Within r2SCAN+rVV10, Ag$_4$SiTe$_5$ in I4 is found to have a Drude plasma energy ħΩ_p of 3.65 eV, a root-mean-square Fermi velocity of 6.17 ×10⁵ m/s, a figure of merit ρ$_{0λ}$ of 23.6 ×10⁻¹⁶ Ω m², a smallest principal plasma frequency of 3.31 eV, an ω$_p$,max of 4.25 eV and a ρλ product along the best axis of 18.3 ×10⁻¹⁶ Ω m².
Within DFT (r2SCAN), ScTi$_2$Ni$_2$ in P4/mbm is found to have a Drude plasma energy ħΩ_p of 2.40 eV, a root-mean-square Fermi velocity of 2.04 ×10⁵ m/s, a figure of merit ρ$_{0λ}$ of 18.6 ×10⁻¹⁶ Ω m², a smallest principal plasma frequency of 2.39 eV, an ω$_p$,max of 2.42 eV and a ρλ product along the best axis of 18.0 ×10⁻¹⁶ Ω m².
Within DFT (r2SCAN), Ti$_2$MnGe$_2$ in P4/mbm is found to have a Drude plasma energy ħΩ_p of 3.10 eV, a root-mean-square Fermi velocity of 3.41 ×10⁵ m/s, a figure of merit ρ$_{0λ}$ of 18.1 ×10⁻¹⁶ Ω m², a smallest principal plasma frequency of 3.10 eV, an ω$_p$,max of 3.11 eV and a ρλ product along the best axis of 17.3 ×10⁻¹⁶ Ω m².
Sr$_3$WN$_3$ in Cmcm was studied in DFT (r2SCAN), where its Drude plasma energy ħΩ_p equals 1.54 eV, its root-mean-square Fermi velocity equals 2.34 ×10⁵ m/s, its figure of merit ρ$_{0λ}$ equals 52.5 ×10⁻¹⁶ Ω m², its smallest principal plasma frequency equals 1.23 eV, its ω$_p$,max equals 2.03 eV and its ρλ product along the best axis equals 34.0 ×10⁻¹⁶ Ω m².
Within DFT (r2SCAN), Au$_2$SnBi in R-3m is found to have a Drude plasma energy ħΩ_p of 8.44 eV, a root-mean-square Fermi velocity of 12.7 ×10⁵ m/s, a figure of merit ρ$_{0λ}$ of 9.13 ×10⁻¹⁶ Ω m², a smallest principal plasma frequency of 7.84 eV, an ω$_p$,max of 8.72 eV and a ρλ product along the best axis of 8.60 ×10⁻¹⁶ Ω m².
Within DFT (r2SCAN), Sc2TaAg in P4/mmm is found to have a Drude plasma energy ħΩ_p of 4.18 eV, a root-mean-square Fermi velocity of 3.67 ×10⁵ m/s, a figure of merit ρ$_{0λ}$ of 11.1 ×10⁻¹⁶ Ω m², a smallest principal plasma frequency of 3.68 eV, an ω$_p$,max of 4.41 eV and a ρλ product along the best axis of 10.1 ×10⁻¹⁶ Ω m².
Within DFT (r2SCAN), Ti$_6$Mn$_5$Co in Immm is found to have a Drude plasma energy ħΩ_p of 4.04 eV, a root-mean-square Fermi velocity of 3.49 ×10⁵ m/s, a figure of merit ρ$_{0λ}$ of 11.5 ×10⁻¹⁶ Ω m², a smallest principal plasma frequency of 3.89 eV, an ω$_p$,max of 4.29 eV and a ρλ product along the best axis of 10.0 ×10⁻¹⁶ Ω m².
Pa$_2$Os$_2$In in P4/mbm was studied in DFT (r2SCAN), where its Drude plasma energy ħΩ_p equals 3.24 eV, its root-mean-square Fermi velocity equals 3.20 ×10⁵ m/s, its figure of merit ρ$_{0λ}$ equals 16.4 ×10⁻¹⁶ Ω m², its smallest principal plasma frequency equals 2.96 eV, its ω$_p$,max equals 3.74 eV and its ρλ product along the best axis equals 13.7 ×10⁻¹⁶ Ω m².
Within DFT (r2SCAN), Ba$_2$Pd$_2$Al in Fdd2 is found to have a Drude plasma energy ħΩ_p of 2.26 eV, a root-mean-square Fermi velocity of 2.96 ×10⁵ m/s, a figure of merit ρ$_{0λ}$ of 30.7 ×10⁻¹⁶ Ω m², a smallest principal plasma frequency of 1.85 eV, an ω$_p$,max of 2.54 eV and a ρλ product along the best axis of 26.8 ×10⁻¹⁶ Ω m².
Pd12Al3Bi in P4/mmm was studied in DFT (r2SCAN), where its Drude plasma energy ħΩ_p equals 3.40 eV, its root-mean-square Fermi velocity equals 3.26 ×10⁵ m/s, its figure of merit ρ$_{0λ}$ equals 16.9 ×10⁻¹⁶ Ω m², its smallest principal plasma frequency equals 2.97 eV, its ω$_p$,max equals 3.60 eV and its ρλ product along the best axis equals 15.3 ×10⁻¹⁶ Ω m².
BaNiSi in P4/nmm was studied in r2SCAN+rVV10, where its Drude plasma energy ħΩ_p equals 3.73 eV, its root-mean-square Fermi velocity equals 5.35 ×10⁵ m/s, its figure of merit ρ$_{0λ}$ equals 19.3 ×10⁻¹⁶ Ω m², its smallest principal plasma frequency equals 1.83 eV, its ω$_p$,max equals 4.39 eV and its ρλ product along the best axis equals 14.2 ×10⁻¹⁶ Ω m².
Within DFT (r2SCAN), Sr$_6$Au$_2$S in Pnnm is found to have a Drude plasma energy ħΩ_p of 1.78 eV, a root-mean-square Fermi velocity of 3.05 ×10⁵ m/s, a figure of merit ρ$_{0λ}$ of 50.6 ×10⁻¹⁶ Ω m², a smallest principal plasma frequency of 1.67 eV, an ω$_p$,max of 1.93 eV and a ρλ product along the best axis of 45.3 ×10⁻¹⁶ Ω m².
Fe$_3$Co$_5$ in Fmmm was studied in DFT (r2SCAN), where its Drude plasma energy ħΩ_p equals 7.56 eV, its root-mean-square Fermi velocity equals 6.57 ×10⁵ m/s, its figure of merit ρ$_{0λ}$ equals 7.19 ×10⁻¹⁶ Ω m², its smallest principal plasma frequency equals 7.52 eV, its ω$_p$,max equals 7.60 eV and its ρλ product along the best axis equals 7.09 ×10⁻¹⁶ Ω m².
Within DFT (r2SCAN), La2RhPdZn in P21/m is found to have a Drude plasma energy ħΩ_p of 2.72 eV, a root-mean-square Fermi velocity of 3.24 ×10⁵ m/s, a figure of merit ρ$_{0λ}$ of 23.6 ×10⁻¹⁶ Ω m², a smallest principal plasma frequency of 2.28 eV, an ω$_p$,max of 3.10 eV and a ρλ product along the best axis of 18.9 ×10⁻¹⁶ Ω m².
VCo$_2$Ni in P4/mmm was studied in DFT (r2SCAN), where its Drude plasma energy ħΩ_p equals 3.85 eV, its root-mean-square Fermi velocity equals 4.08 ×10⁵ m/s, its figure of merit ρ$_{0λ}$ equals 15.1 ×10⁻¹⁶ Ω m², its smallest principal plasma frequency equals 3.73 eV, its ω$_p$,max equals 3.90 eV and its ρλ product along the best axis equals 14.4 ×10⁻¹⁶ Ω m².
Y$_8$SiTe$_3$Se$_3$ in R-3m was studied in r2SCAN+rVV10, where its Drude plasma energy ħΩ_p equals 2.34 eV, its root-mean-square Fermi velocity equals 3.56 ×10⁵ m/s, its figure of merit ρ$_{0λ}$ equals 35.2 ×10⁻¹⁶ Ω m², its smallest principal plasma frequency equals 1.81 eV, its ω$_p$,max equals 2.57 eV and its ρλ product along the best axis equals 29.6 ×10⁻¹⁶ Ω m².
Within DFT (r2SCAN), SrRh$_6$GeSb$_3$ in P-6m2 is found to have a Drude plasma energy ħΩ_p of 3.09 eV, a root-mean-square Fermi velocity of 3.76 ×10⁵ m/s, a figure of merit ρ$_{0λ}$ of 21.0 ×10⁻¹⁶ Ω m², a smallest principal plasma frequency of 2.91 eV, an ω$_p$,max of 3.17 eV and a ρλ product along the best axis of 19.8 ×10⁻¹⁶ Ω m².
Within DFT (r2SCAN), Y$_5$MgAg$_6$ in Immm is found to have a Drude plasma energy ħΩ_p of 3.70 eV, a root-mean-square Fermi velocity of 4.28 ×10⁵ m/s, a figure of merit ρ$_{0λ}$ of 16.6 ×10⁻¹⁶ Ω m², a smallest principal plasma frequency of 3.36 eV, an ω$_p$,max of 4.17 eV and a ρλ product along the best axis of 13.5 ×10⁻¹⁶ Ω m².
MgAu$_2$Zn$_4$ in P4$_2$/mnm was studied in DFT (r2SCAN), where its Drude plasma energy ħΩ_p equals 6.71 eV, its root-mean-square Fermi velocity equals 11.1 ×10⁵ m/s, its figure of merit ρ$_{0λ}$ equals 12.7 ×10⁻¹⁶ Ω m², its smallest principal plasma frequency equals 6.30 eV, its ω$_p$,max equals 7.46 eV and its ρλ product along the best axis equals 10.8 ×10⁻¹⁶ Ω m².
Ba3Mg2Sn9 in Immm was studied in DFT (r2SCAN), where its Drude plasma energy ħΩ_p equals 3.23 eV, its root-mean-square Fermi velocity equals 6.04 ×10⁵ m/s, its figure of merit ρ$_{0λ}$ equals 31.6 ×10⁻¹⁶ Ω m², its smallest principal plasma frequency equals 2.36 eV, its ω$_p$,max equals 4.49 eV and its ρλ product along the best axis equals 18.8 ×10⁻¹⁶ Ω m².
Y$_2$FeCoAl$_4$ in Amm2 was studied in DFT (r2SCAN), where its Drude plasma energy ħΩ_p equals 2.72 eV, its root-mean-square Fermi velocity equals 2.72 ×10⁵ m/s, its figure of merit ρ$_{0λ}$ equals 19.2 ×10⁻¹⁶ Ω m², its smallest principal plasma frequency equals 1.90 eV, its ω$_p$,max equals 3.38 eV and its ρλ product along the best axis equals 12.4 ×10⁻¹⁶ Ω m².
Sr$_5$YIn$_6$ in Immm was studied in DFT (r2SCAN), where its Drude plasma energy ħΩ_p equals 3.60 eV, its root-mean-square Fermi velocity equals 6.02 ×10⁵ m/s, its figure of merit ρ$_{0λ}$ equals 24.5 ×10⁻¹⁶ Ω m², its smallest principal plasma frequency equals 3.04 eV, its ω$_p$,max equals 4.08 eV and its ρλ product along the best axis equals 20.1 ×10⁻¹⁶ Ω m².
SrLaMgZn in F-43m was studied in DFT (r2SCAN), where its Drude plasma energy ħΩ_p equals 3.87 eV, its root-mean-square Fermi velocity equals 4.96 ×10⁵ m/s and its figure of merit ρ$_{0λ}$ equals 16.9 ×10⁻¹⁶ Ω m².
Within DFT (r2SCAN), CaTaNb2O8 in Cmmm is found to have a Drude plasma energy ħΩ_p of 0.22 eV, a root-mean-square Fermi velocity of 1.17 ×10⁵ m/s, a smallest principal plasma frequency of 0.15 eV, an ω$_p$,max of 0.26 eV, a ρλ product along the best axis of 884 ×10⁻¹⁶ Ω m² and a charge-current spin polarization P$_j$ of 100 %.
Within DFT (r2SCAN), Zr2Te in C2/m is found to have a Drude plasma energy ħΩ_p of 2.19 eV, a root-mean-square Fermi velocity of 3.01 ×10⁵ m/s, a figure of merit ρ$_{0λ}$ of 33.8 ×10⁻¹⁶ Ω m², a smallest principal plasma frequency of 2.09 eV, an ω$_p$,max of 2.28 eV and a ρλ product along the best axis of 31.5 ×10⁻¹⁶ Ω m².
Within DFT (r2SCAN), Pt$_{12}$ZnIn$_3$ in P4/mmm is found to have a Drude plasma energy ħΩ_p of 4.68 eV, a root-mean-square Fermi velocity of 4.08 ×10⁵ m/s, a figure of merit ρ$_{0λ}$ of 10.2 ×10⁻¹⁶ Ω m², a smallest principal plasma frequency of 4.18 eV, an ω$_p$,max of 4.91 eV and a ρλ product along the best axis of 9.34 ×10⁻¹⁶ Ω m².
Within DFT (r2SCAN), Y$_3$Ir$_2$AuIn$_3$ in P-62m is found to have a Drude plasma energy ħΩ_p of 3.94 eV, a root-mean-square Fermi velocity of 4.20 ×10⁵ m/s, a figure of merit ρ$_{0λ}$ of 15.1 ×10⁻¹⁶ Ω m², a smallest principal plasma frequency of 3.19 eV, an ω$_p$,max of 5.13 eV and a ρλ product along the best axis of 10.3 ×10⁻¹⁶ Ω m².
Within DFT (r2SCAN), C15 NpOs$_2$ is found to have a Drude plasma energy ħΩ_p of 3.15 eV, a root-mean-square Fermi velocity of 2.49 ×10⁵ m/s, a figure of merit ρ$_{0λ}$ of 13.4 ×10⁻¹⁶ Ω m² and a charge-current spin polarization P$_j$ of 22 %.
EuAuSn in Imm2 was studied in DFT (r2SCAN), where its Drude plasma energy ħΩ_p equals 1.52 eV, its root-mean-square Fermi velocity equals 2.12 ×10⁵ m/s, its figure of merit ρ$_{0λ}$ equals 51.6 ×10⁻¹⁶ Ω m², its smallest principal plasma frequency equals 0.90 eV, its ω$_p$,max equals 1.76 eV and its ρλ product along the best axis equals 37.7 ×10⁻¹⁶ Ω m².
Within DFT (r2SCAN), CaHg3 in P63/mmc is found to have a Drude plasma energy ħΩ_p of 5.72 eV, a root-mean-square Fermi velocity of 8.59 ×10⁵ m/s, a figure of merit ρ$_{0λ}$ of 13.6 ×10⁻¹⁶ Ω m², a smallest principal plasma frequency of 5.66 eV, an ω$_p$,max of 5.84 eV and a ρλ product along the best axis of 12.7 ×10⁻¹⁶ Ω m².
CoAlOsO$_6$ in P-31c was studied in r2SCAN+U, where its Drude plasma energy ħΩ_p equals 0.53 eV, its root-mean-square Fermi velocity equals 1.63 ×10⁵ m/s, its figure of merit ρ$_{0λ}$ equals 306 ×10⁻¹⁶ Ω m², its smallest principal plasma frequency equals 0.30 eV, its ω$_p$,max equals 0.61 eV and its ρλ product along the best axis equals 237 ×10⁻¹⁶ Ω m².
Within DFT (r2SCAN), Ba$_3$Sr$_2$Ca$_2$ in C2/m is found to have a Drude plasma energy ħΩ_p of 0.91 eV, a root-mean-square Fermi velocity of 1.81 ×10⁵ m/s, a figure of merit ρ$_{0λ}$ of 125 ×10⁻¹⁶ Ω m², a smallest principal plasma frequency of 0.67 eV, an ω$_p$,max of 1.05 eV and a ρλ product along the best axis of 93.5 ×10⁻¹⁶ Ω m².